Calculated properties

Within HSE06 ΔSCF on r²SCAN+rVV10 geometries, a C atom (bonded to 2 O and C) of intact adsorbed acetic acid on pristine GaAs(110) (θ = 0.74 nm⁻²) (remark: not checked against measurements; less sure, as electrons probably drifted into a level that the hole pulls down) is found to have a BE(C 1s) − BE(C 1s, C bonded to 2 O and C in AcOH gas) of -1.43 eV.

Within HSE06, interstitial oxygen in amorphous indium gallium zinc oxide (In:Ga:Zn = 2:3:1) (at a site where it rests at charge 0 as a peroxide ion, with O bonded to In at 2.12 Å, In at 2.19 Å, and O bonded to Ga at 2.00 Å, Ga at 2.03 Å) (remark: a learned potential made the glass; not checked against measurements, and a related check on crystals missed; a single hole may be bound too weakly; one site in one model) is found to have a U_eff of -0.60 eV.

gaseous CoCl2(CO) was studied in r²SCAN-D4//PBE0-D3(BJ) (remark: a ground state's spin is unsure), where its ΔE(BS doublet − quartet) equals -2.8 kJ/mol.

gaseous FeF2(CO) (name: carbonyldifluoroiron) was studied in ωB97X-D3(BJ), where its zero-point vibrational energy equals 0.279 eV, its lowest harmonic wavenumber ν̃_min equals 42 cm^-1 and its highest ν_harm equals 2288 cm^-1.

Within PBEsol, off-center Cl on Zr's site in Zr4Al3 (space group P6/mmm) (the 2e Zr site) (remark: not checked against measurements) is found to have a formation energy above that of the most favorable Cl site, at the Zr-rich extreme where the formation energy of a native defect falls to zero of 1.76 eV, a formation energy above that of the most favorable Cl site, at the Al-rich extreme where the formation energy of a native defect falls to zero of 0.00 eV and a ΔE_f relative to the most stable Cl site (midpoint chemical potentials) of 0.37 eV.

Within harmonic transition-state theory on RPBE//rev-vdW-DF2, the surface reaction Rh(CH2CHCH2)3_ads → Rh(CH2CHCH2)2(CH2CHCH)_ads + H_ads on Rh(111) with 5.1 × 10¹⁴ cm⁻² of preadsorbed O (slab area 1.57 × 10⁻¹⁴ cm² per cell) (remark: any barrier to entering the layer is left out; may be too fast, as any rise to the separated fragments isn't counted) is found to have a common logarithm of the reaction probability per surface collision from the gas phase at 300 °C, layer blocking not included of -15.2.

An H atom (neighbours Ga at 1.70 Å (which has 4 O), Zn at 1.87 Å (4 O); nearest O at 2.30 and 2.39 Å) at interstitial H (charge -1; as H on metal; nearest metals Ga at 1.7 Å, Zn at 1.9 Å, Ga at 2.4 Å, Ga at 2.6 Å and Ga at 3.2 Å) in a-InGaZnO4 (cooling rate 3 K/ps) was studied in r2SCAN (remark: such values missed their lab check, which had only other elements; a learned potential made the glass; usually not the lowest form at this charge), where its quadrupolar coupling C_Q(²H) equals 0.040 MHz and its EFG asymmetry parameter η equals 0.68.

Within HSE06-D3(BJ)//r²SCAN+rVV10, the reaction RuO4 → RuO4* (in which the surface's Si-N bond parts) at a full inhibitor layer of benzotriazole (bound by benzotriazole + NH2* → C6H4N3* + NH3; 3.4 per nm²), less one molecule per cell, on a-Si3N4 with 4.3 NH2/nm² and 4.3 NH/nm² (1.16 nm² of surface per supercell) (remark: not checked against measurements; from a constrained structure, not a true saddle; its edge-sharing tetrahedra may be unusually reactive; one patch of a glass that a learned potential made; the slab has a lower form) is found to have an apparent activation energy relative to the separated reactants of 3.24 eV, an activation barrier relative to the adsorbed state of 3.92 eV and a change in transition-state energy due to the inhibitor (inhibited − uninhibited, most favorable site on each) of 2.69 eV.

Within r²SCAN + a Boltzmann-Landauer line model, a polycrystalline bcc W interconnect line with no liner (aspect ratio of 2, T = 295 K, totally diffuse walls, grain length matching line width) (remark: not checked against measurements; some of the line model's inputs missed their lab checks) is found to have a resistivity from phonon scattering of 4.92 μΩ cm, a resistivity added by wall scattering (10 nm wide trench) of 6.45 μΩ cm, a resistivity added by wall scattering (20 nm wide trench) of 3.17 μΩ cm, a resistivity added by grain-boundary scattering (10 nm wide trench) of 15.3 μΩ cm and a resistivity added by grain-boundary scattering (20 nm wide trench) of 7.64 μΩ cm.

Within HISS, interstitial fluorine in amorphous indium gallium zinc oxide (In:Ga:Zn = 3:2:1) (site where it relaxes to a fluoride ion in charge state -1, F coordinated to two In atoms at 2.17 and 2.17 Å, E_F at the CBM, relative to ½F2) (remark: a learned potential made the glass; not checked against measurements; one site in one model) is found to have an E^f (q = -1) of -4.04 eV.

the reaction of the silicon oxynitride model cluster Si(OSiH3)2(NH2)-NHSiH3 with HF and H3O⁺ in water to break the Si–N bond (explicit solvation by 3 extra waters, 1 molar etchant in preassociated form, associative channel) was studied in ωB97M-V/SMD//B3LYP-D4 (remark: this method missed its lab check), where its electronic energy of adduct INT3 minus the sum of the electronic energies of the isolated reactants equals -166.7 kJ/mol, its TS4 electronic energy relative to infinitely separated reactants (Si-N bond scission) equals -119.9 kJ/mol and its product complex (PC) electronic energy relative to infinitely separated reactants equals -188.2 kJ/mol.

the reaction Zr(NH2)2(g) + e⁻ → Zr(NH2)⁺(g) + NH2(g) + 2e⁻ was studied in ωB97M-V//ωB97X-D3(BJ) (remark: not checked against measurements; a ground state's spin is unsure; spin-contaminated), where its thermochemical threshold at 0 K equals 10.31 eV.

Within r²SCAN on PBEsol geometries, antisite disorder in RuSi (space group Pm-3m) (long-range order parameter 0.91, where 1 is ordered and 0 random) is found to have a density of states at the Fermi level of 0.19 states/(eV atom) and a per-atom energy increase over the pristine crystal of 0.132 eV atom⁻¹.

cleavage of chlorine from surface-bound SiCl4, with SiCl3 and Cl both staying adsorbed, on TaSi2(10-12) terminated by silicon was studied in optB88-vdW//rev-vdW-DF2 (remark: not checked against measurements), where its reaction energy for separately adsorbed reactants and products equals -0.98 eV.

The reaction [C2H3O2]* + WCl5 → Cl* + [C2H3O2]WCl4* at a full inhibitor layer of acetic acid (bound by AcOH → C2H3O2* + ½ H2; 5.6 per nm²) on pristine TiN(100) (1.78 nm² of surface per supercell) was studied in optB88-vdW//r²SCAN+rVV10 (remark: not checked against measurements; an unconfirmed saddle; the adsorbed precursor is ionized, so this holds only at about one per cell), where its activation barrier relative to the adsorbed state equals 0.87 eV.

the gas-phase dissociative ionization e⁻ + SeMe(iPr) → Se(iPr) + CH3⁺ + 2 e⁻ was studied in r²SCAN-D4//ωB97X-D3(BJ) (remark: not checked against measurements), where its thermochemical threshold at 0 K equals 12.61 eV.

tetragonal AlBaGeF (space group P4/nmm, tetragonal) (r2SCAN-relaxed structure) was studied in r²SCAN with spin–orbit coupling, where its ballistic-limit conductance per cross-sectional area, current crossing the (001) plane equals 0.00345 ×10¹⁵ S/m², its ballistic-limit conductance per cross-sectional area, current crossing the (100) plane equals 0.0897 ×10¹⁵ S/m², its ballistic-limit conductance per cross-sectional area, current crossing the (110) plane equals 0.0865 ×10¹⁵ S/m², its ballistic-limit conductance per cross-sectional area, current crossing the (101) plane equals 0.0825 ×10¹⁵ S/m² and its ballistic-limit conductance per cross-sectional area, current crossing the (111) plane equals 0.0828 ×10¹⁵ S/m².

Within B2GP-PLYP-D3(BJ)//ωB97X-D3(BJ), the gas-phase dissociation GaH2(NH3) → GaH2 + NH3 (remark: not checked against measurements) is found to have a bond dissociation energy (BDE) at 0 K of 0.70 eV.

Within harmonic transition-state theory on RPBE//rev-vdW-DF2, the reaction Cu(hfac)* + O* → Cu* + CF3C(O)2CHC(CF3)O* on Cu(111) (hfac: hexafluoroacetylacetonate) (remark: the saddle is only one stage's, and another may be higher; DFT didn't follow the whole path) is found to have a log10 of the site-normalized forward rate constant in s⁻¹ at unit coverages, 200 °C of -3.7, a log10 of the site-normalized forward rate constant in s⁻¹ at unit coverages, 300 °C of -1.1, a log10 of the site-normalized forward rate constant in s⁻¹ at unit coverages, 400 °C of 0.8 and a log₁₀(k_−1/s⁻¹), reverse step, per site with θ = 1 for each reacting adsorbate, T = 300 °C of 12.1.

Within DD-r²SCAN, P at the Si position (P_Si) in tetragonal HfSiO4 (space group I4_1/amd, tetragonal) (lowest-energy structure taken separately for each charge) (remark: not checked against measurements) is found to have a min eig(P_ij), elastic dipole tensor, q = -1, E_F − E_VBM = 0 (positive for expansion) of 4.6 eV, a middle principal elastic dipole moment at charge -1, Fermi level at VBM (sign convention: positive expands the crystal) of 5.7 eV and a largest principal value of the elastic dipole tensor in charge state -1 with the Fermi level at the VBM (positive for lattice expansion) of 14.1 eV.

A Ga atom (bonded to 5 O; 3.54 Å from the defect) at an O vacancy holding two H (charge +2; as one H on metal and a hydroxyl; the missing O was bonded to 1 In and 2 Ga; nearest metals Ga at 1.8 Å, In at 2.1 Å, Ga at 2.2 Å, In at 3.3 Å and Ga at 3.6 Å) in amorphous In-Ga oxide (In:Ga = 1:2) was studied in r2SCAN (remark: not checked against measurements; a learned potential made the glass; the structure isn't a minimum in HSE06; without the cell's charged background, about 0.2 eV higher per unit of positive charge; with the core hole its sign may differ), where its initial-state Ga 1s core-level shift (CLS) from the mean Ga binding energy in the defect-free film equals 0.12 eV and its defect-induced initial-state shift in the Ga 1s binding energy of the same atom equals 0.12 eV.

A surface O atom (bonded to H and Si, and to In of the adsorbate; donating an H bond to O; level with the adsorbate-free surface's top heavy atom) beside intact adsorbed InMe3 on Si(100)-(2×1), with one OH and one H on each dimer, and every OH on the same side of the row (coverage 0.85 per nm²) was studied in r²SCAN+rVV10, where its internuclear distance of the oxygen-hydrogen bond equals 0.97 angstrom, its internuclear distance of the oxygen-silicon bond equals 1.69 angstrom, its bond length between surface O and adsorbate In equals 2.36 angstrom and its donated H-bond length (H···O) equals 2.10 angstrom.

A surface Zr atom (bonded to 5 F and 4 O; 2.1 Å below the surface's top heavy atom; one of 3 alike) of fluorinated (-111) surface of monoclinic ZrO2 with 18.0 F atoms per nm² was studied in r²SCAN ΔSCF on r²SCAN+rVV10 geometries (remark: its lab check passed, but had no case like this; the surface is metastable, as it has a lower form; its calibration, in a metal, may not carry over; less sure for a transition metal in a compound), where its Zr 3d5/2 binding energy (referenced to the vacuum level, calibrated to one measured line) equals 190.34 eV.

Within PBEsol, P42/nmc-phase HfO2 whose cation sites are 18.8% Fe and whose O sites are 4.69% vacant, the vacancies compensating the dopant (σ = 0, single SQS configuration, Hf26Fe6O61) (remark: the same calculation in r2SCAN+rVV10 missed its lab check; the tetragonal cell is distorted, and is tetragonal only on average; the gap is narrow, which makes responses unsure) is found to have an ε_r^S (static, mean) of 34.8, a lowest principal static dielectric constant at constant strain of 23.7, a middle eigenvalue of the static dielectric tensor at fixed strain of 29.9 and a maximum principal value of the clamped static dielectric tensor (constant strain) of 50.9.